According to r2SCAN+rVV10 shifted to the HSE06 gap, TaAsO₄ in #12 has a refractive index at 589 nm (nearly perpendicular to the ab plane) of 1.99, a refractive index at 589 nm (along b) of 2.05 and a refractive index at 589 nm (at 3° from a) of 2.20.